DFT results

Q: What does DFT (LDA) give for Sr3STe2 (No. 139)?
A: The hole mass (harmonic mean over directions) is 0.314 m_e.

Q: What does rVV10 give for C3ClN (No. 11) (remark: doubtful)?
A: The hole mass (harmonic mean over directions) is 1.442 m_e.

Task: estimate the WC result for Bi4Se3O4 (No. 38) (remark: doubtful).
Answer: hole mass (harmonic mean over directions) 0.413 m_e

Task: estimate the DFT (LDA) result for Na5InO4 (No. 10).
Answer: hole mass (harmonic mean over directions) 3.512 m_e

Task: estimate the DFT (r2SCAN) result for Mg2GeS4 (No. 121).
Answer: hole mass (harmonic mean over directions) 1.660 m_e

Task: estimate the rVV10 result for Y2H2SeS3 (Pm).
Answer: hole mass (harmonic mean over directions) 0.578 m_e, shear modulus (Hill average) 16.16 GPa, Young's modulus (Hill average) 41.09 GPa, highest zone-centre vibration of the computed cell 2534 cm⁻¹, energy of mixing from YHSe2 and YHS2 in the Pmn21 structure 5.242 meV/atom and Poisson's ratio (Hill average) 0.271

Task: estimate the AM05 result for Mg2CdHgZn2Te6 (No. 3).
Answer: hole mass (harmonic mean over directions) 0.336 m_e and energy of mixing from MgCdZnTe3 and MgHgZnTe3 in the P2 structure 0.038 meV/atom

Q: What does DFT (r2SCAN) give for ScInN2 (No. 166)?
A: The hole mass (harmonic mean over directions) is 0.422 m_e.

Q: What does TM give for MgIn2GeN4 (No. 121)?
A: The hole mass (harmonic mean over directions) is 0.270 m_e.

Q: What does DFT (r2SCAN) give for K2BaTa2O7 (No. 139)?
A: The hole mass (harmonic mean over directions) is 1.709 m_e.

Task: estimate the vdW-DF2 result for MgSnZn2O4 (No. 25) (remark: doubtful).
Answer: hole mass (harmonic mean over directions) 0.843 m_e

Q: What does DFT (PBEsol) give for NaHSe (No. 166) (remark: doubtful)?
A: The hole mass (harmonic mean over directions) is 0.586 m_e.

Task: estimate the DFT (LDA) result for InGa3S4Te2 (No. 8) (remark: doubtful).
Answer: hole mass (harmonic mean over directions) 1.798 m_e

Q: What does BEEF-vdW give for Ba2Sn3PbO6 (No. 1)?
A: The hole mass (harmonic mean over directions) is 1.058 m_e and the energy of mixing from BaSn2O3 and BaPb2O3 in the C2/c structure is -5.116 meV/atom.

Q: What does DFT (LDA) give for ScAg2GaS4 (No. 82) (remark: doubtful)?
A: The hole mass (harmonic mean over directions) is 1.997 m_e.

Task: estimate the N12 result for CaZnSSe (No. 115) (remark: doubtful).
Answer: hole mass (harmonic mean over directions) 1.477 m_e

Q: What does DFT (PBEsol) give for Ga4SiGe3P4 (No. 8)?
A: The hole mass (harmonic mean over directions) is 0.174 m_e, the shear modulus (Hill average) is 52.33 GPa, the Young's modulus (Hill average) is 128.8 GPa, the Poisson's ratio (Hill average) is 0.230 and the Vickers hardness (empirical estimate) is 7.902 GPa.

Q: What does DFT (LDA) give for SrGeF6 (No. 148) (remark: doubtful)?
A: The hole mass (harmonic mean over directions) is 8.014 m_e.

Task: estimate the PBEsol+D3(BJ) result for Rb2LiAlH6 (No. 164).
Answer: hole mass (harmonic mean over directions) 0.480 m_e

Q: What does BLYP give for LiSiNO (Pmmn) (remark: doubtful)?
A: The hole mass (harmonic mean over directions) is 0.714 m_e.

Q: What does DFT (PBEsol) give for MgCd3S2Te2 (Amm2)?
A: The hole mass (harmonic mean over directions) is 0.240 m_e, the shear modulus (Hill average) is 14.71 GPa, the Young's modulus (Hill average) is 40.05 GPa, the highest zone-centre vibration of the computed cell is 306.8 cm⁻¹, the Poisson's ratio (Hill average) is 0.361 and the longitudinal speed of sound in a polycrystal is 3.713 km/s.

Task: estimate the DFT (LDA) result for Y2Se2Te (No. 71).
Answer: hole mass (harmonic mean over directions) 0.287 m_e, shear modulus (Hill average) 26.24 GPa, Young's modulus (Hill average) 66.08 GPa, Poisson's ratio (Hill average) 0.259 and longitudinal speed of sound in a polycrystal 3.942 km/s

Q: What does HLE17 give for MgY2O4 (No. 64) (remark: doubtful)?
A: The hole mass (harmonic mean over directions) is 2.022 m_e.

Q: What does PBEsol+D3 give for Cs2Ba2AsSb (No. 99) (remark: doubtful)?
A: The hole mass (harmonic mean over directions) is 1.117 m_e.

Task: estimate the r2SCAN+D3(BJ)-ATM result for Cs4Au2PSb (No. 38).
Answer: hole mass (harmonic mean over directions) 1.034 m_e

Q: What does DFT (r2SCAN) give for Mg2Zn3S4Se (No. 119)?
A: The hole mass (harmonic mean over directions) is 0.533 m_e.

Task: estimate the mTASK result for SrAlSnH (No. 156).
Answer: hole mass (harmonic mean over directions) 0.185 m_e

Q: What does DFT (r2SCAN) give for Zn6SeTe5 (No. 25)?
A: The hole mass (harmonic mean over directions) is 0.256 m_e.

Task: estimate the DFT (r2SCAN) result for Ba2Sr2SbBr5 (No. 71).
Answer: hole mass (harmonic mean over directions) 0.670 m_e, highest zone-centre vibration of the computed cell 142.7 cm⁻¹ and energy of mixing from Sr4SbBr5 and Ba4SbBr5 in the C2/m structure -20.43 meV/atom

Q: What does DFT (r2SCAN) give for CsKPbF6 (No. 149) (remark: doubtful: two programs disagree under PBEsol)?
A: The hole mass (harmonic mean over directions) is 4.524 m_e.

Task: estimate the DFT (PBEsol) result for In4AlSbP4 (No. 44).
Answer: hole mass (harmonic mean over directions) 0.131 m_e, shear modulus (Hill average) 31.57 GPa, Young's modulus (Hill average) 81.28 GPa, highest zone-centre vibration of the computed cell 414.8 cm⁻¹, energy of mixing from In4AlSb5 and In4AlP5 in the Imm2 structure 26.01 meV/atom and Poisson's ratio (Hill average) 0.287

Q: What does DFT (r2SCAN) give for ZrSi3C4 (No. 115) (remark: doubtful)?
A: The hole mass (harmonic mean over directions) is 0.717 m_e.